First-principles data

amorphous HfO2 surface bearing 6.7 OH groups per nm², reaction O-H* + HfCl4 → O-HfCl3* + HCl at a full inhibitor layer of pyrrole (bound by pyrrole + OH* → C4H4N* + H2O; 3.3 per nm²), less one molecule per cell,, surface cell area 1.19 nm², p = 10 Pa by transition-state theory on ωB97M-V//r2SCAN+rVV10 (remark: not checked against measurements; one patch of a glass that a learned potential made; with estimated vibrations) -> log10 of the site-normalised net rate (s⁻¹) at 150 °C, parallel reactions not considered -5.8, log10 of the site-normalised net rate (s⁻¹) at 250 °C, parallel reactions not considered -2.2, log10 of the site-normalised net rate (s⁻¹) at 350 °C, parallel reactions not considered 0.3
gaseous ReO, name: rhenium monoxide by r2SCAN-D4//ωB97X-D3(BJ) (remark: not checked against measurements; a ground state's spin is unsure; lacks the spin-orbit correction) -> ionization energy (adiabatic) 8.22 eV, vertical electron affinity (VEA) 1.51 eV, EA_adiab 1.62 eV
interstitial H in a non-crystalline In-Ga-Sn mixed oxide (In:Ga:Sn = 4:1:1 by moles of metal), q = -1, H attached to an O that binds Sn at 2.23 Å, In at 2.27 Å and In at 2.59 Å, with the second-nearest O 1.64 Å from H by DFT (r2SCAN) (remark: a learned potential made the glass; this method's wavenumbers just missed their lab check) -> harmonic vibrational frequency of the O-H stretch 2852 1/cm, length of the O–H bond 1.009 angstrom, net charge on H by Bader partitioning 0.61 e
polar Pca2₁ phase of Hf0.5Zr0.5O2 with 3.12 cat.% Ba and compensating vacancies on 1.56% of O sites, film orientation (111), biaxial strain +3%, alloy model: one Zr16Hf15BaO63 SQS, domain state: single, tensor axes: 1 = long axis, 3 = P direction from the fluorite reference by DFT (PBEsol) (remark: not checked against measurements; functionals disagree widely) -> piezoelectric coefficient e33 -1.78 C/m2
Ga8Rh3Y3 (space group Immm, orthorhombic), r²SCAN geometry, a < b < c setting by HSE06 + Boltzmann transport with a constant mean free path (remark: not checked against measurements) -> transverse ordinary magnetoresistance Δρ/ρ_0 (three-axis mean, B × mean free path = 100 T·nm) 4.1 %, transverse ordinary magnetoresistance Δρ/ρ_0 (three-axis mean, B × mean free path = 1000 T·nm) 93 %, orbital Δρ/ρ (B ∥ I, three-axis average, Bℓ = 100 T nm) 2.0 %, orbital Δρ/ρ (B ∥ I, three-axis average, Bℓ = 1000 T nm) 28 %
single Mo adatom on β-Si3N4(10-10) with 4.5 NH2 and 4.5 NH per nm², no reaction with the surface by rev-vdW-DF2 (remark: the same calculation in r2SCAN+rVV10 missed its lab check; may include a change of the surface itself; rests on an intact structure that is metastable against reacting with the surface) -> adatom binding energy E_b, free-atom reference (positive = bound) 0.73 eV
zinc-blende Si0.5Ge0.5, Ta at the Si position (Ta_Si), alloy with ordered site occupancy, spin-only moment 0 μ_B at charge state +1, 1 μ_B at charge state 0, higher-energy metastable configuration at charge state +1 by DD-r2SCAN + one-dimensional multiphonon theory with HSE06 coupling (remark: other routes probably dominate; such values missed their lab check badly, and real capture can be far faster) -> direct multiphonon hole capture cross-section at room temperature, charge state 0 1.1e-19 cm²
α-cristobalite SiO2(101) with 4.9 single silanols per nm², S atom (bonded to O and Si of the surface) of reacted atomic S (turned into HOS (with OH from the slab, on Si)), coverage 0.61 per nm² by PBEsol ΔSCF on r2SCAN+rVV10 geometries (remark: not checked against measurements; other products may be lower) -> S 2p3/2 BE shift from S with 2 bonded H neighbors in H2S vapor -0.66 eV
bare Mo(110), ordered monolayer of the thiol C4H10S (R-SH → RS* + ½ H2, R = butyl), 4.09 molecules per nm², 2 per cell by BEEF-vdW on rev-vdW-DF2 geometries (remark: not checked against measurements) -> energy change per molecule on reaction of the gas with the uncoated surface (negative if energy is released) -2.39 eV, bare-surface work function Φ_0 4.80 eV
SiClF3 adsorbed on Si-terminated ZrSi2(021) (axes c < a < b) by r2SCAN+rVV10//rev-vdW-DF2 (remark: the same calculation in rev-vdW-DF2 missed its lab check) -> surface binding energy of the adsorbate, E_b (negative if bound) -0.28 eV, formation energy (gas-phase reference states: HF, SiH4, HCl, H2) -5.26 eV
formation of RhCl* and PF3* from RhCl(PF3)* on rhodium (111) precovered with CO at an areal density of 4.0 × 10¹⁴ cm⁻², supercell area of 1.01 nm² by harmonic transition-state theory on r2SCAN+rVV10//rev-vdW-DF2 (remark: the same calculation in rev-vdW-DF2 missed its lab check on clean surfaces' barriers; the slab's lower magnetic state isn't used) -> log10(k_f/s⁻¹) at 200 °C 6.8, log10(k_f/s⁻¹) at 300 °C 7.8, log10(k_f/s⁻¹) at 400 °C 8.5, log10 of the site-normalized backward rate constant in s⁻¹ at unit coverages, 300 °C 7.0
interstitial H in a non-crystalline In-Ga-Zn mixed oxide (In:Ga:Zn = 2:1:2 by moles of metal), number of atoms: 161, sample index: 4 by HISS + transition-state theory with r2SCAN prefactors (remark: a learned potential made the glass; the activation energy is too high, to judge by measurements; corrected for the glass's own relaxation) -> E_a of defect diffusion in charge state +1, 100–400 °C 1.33 eV, log10 of the pre-exponential factor of the diffusion coefficient in cm²/s, q = +1, from 100 to 400 °C -0.5